Calculated properties

3C-SiC (F-43m), B on C's site, 3C polytype, charge +1, spin 1, about C3v symmetry
functional: r²SCAN on HSE06 geometries
remark: such values missed their lab check; the ground state is unsure; not corrected for spin contamination
zero-field splitting D (spin-spin part only): 2763 MHz
size of the zero-field splitting E (spin-spin part only): 0.00 MHz